Computed values

r2SCAN meta-GGA run on (110) BaMg surface (P4/mmm), 12.2 Å slab finished: density of states within about 0.2 eV of the Fermi level = 1.018 states/eV per atom
MVS run on (100) BaCuCrAs2 surface (I-4m2), 4.1 Å slab finished: density of states within about 0.2 eV of the Fermi level = 0.285 states/eV per atom, spin polarisation near the Fermi level = 100 %, largest spin moment on one atom = 3.463 μB
r2SCAN meta-GGA run on Ni2Al5, film with its surfaces parallel to the (001) planes, film thickness ~10 Å finished: density of states within about 0.2 eV of the Fermi level = 0.355 states/eV per atom
r2SCAN meta-GGA run on (010) Pd2Au3Sn2 surface (C2/m), 3.5 Å slab (remark: doubtful) finished: density of states within about 0.2 eV of the Fermi level = 0.411 states/eV per atom
r2SCAN+rVV10 run on (10-11) AlB2-type magnesium diboride surface (P6/mmm), 10.6 Å slab finished: density of states within about 0.2 eV of the Fermi level = 0.229 states/eV per atom
r2SCAN+SOC run on HfSb2 (I4/mcm), (101) surface, 4.5 Å film finished: density of states within about 0.2 eV of the Fermi level = 0.678 states/eV per atom
SOGGA run on Zr6CN2 (P-31m) finished: density of states within about 0.2 eV of the Fermi level = 1.021 states/eV per atom
DFT (PBEsol) run on (100) SrRhCoSi2 surface (I-4m2), 8.0 Å slab finished: density of states within about 0.2 eV of the Fermi level = 0.568 states/eV per atom
HSE06 hybrid DFT run on PdNiP, film with its surfaces parallel to the (100) planes, thickness ≈ 14 Å, indices referred to the ordered cell, Mn substituted for the outermost Ni finished: density of states within about 0.2 eV of the Fermi level = 0.301 states/eV per atom, spin polarisation near the Fermi level = -2.89 %, largest spin moment on one atom = 3.730 μB
r2SCAN meta-GGA run on TiNbAl (P63/mmc), (10-10) surface, 7.9 Å film (remark: doubtful) finished: density of states within about 0.2 eV of the Fermi level = 0.907 states/eV per atom
DFT-LDA run on MnFe2Ni3 (Amm2), (010) surface, 6.9 Å film finished: density of states within about 0.2 eV of the Fermi level = 1.323 states/eV per atom, spin polarisation near the Fermi level = -25.97 %, largest spin moment on one atom = 3.816 μB
DFT-LDA run on Rh (Fm-3m), (001) surface, 9.4 Å film finished: density of states within about 0.2 eV of the Fermi level = 1.542 states/eV per atom
HSEsol run on BaCaZn (P4/nmm), (100) surface, 9.6 Å film (remark: doubtful) finished: density of states within about 0.2 eV of the Fermi level = 0.839 states/eV per atom
HISS run on (100) Ti2Bi surface (I4/mmm), 10.2 Å slab finished: density of states within about 0.2 eV of the Fermi level = 0.792 states/eV per atom
r2SCAN+D3(BJ) run on Ti2PS2 (R-3m) finished: density of states within about 0.2 eV of the Fermi level = 0.467 states/eV per atom
DFT (PBEsol) run on MgPd2As, film with its surfaces parallel to the (001) planes, thickness ≈ 8 Å, indices referred to the ordered cell, In substituted for the outermost Mg finished: density of states within about 0.2 eV of the Fermi level = 0.466 states/eV per atom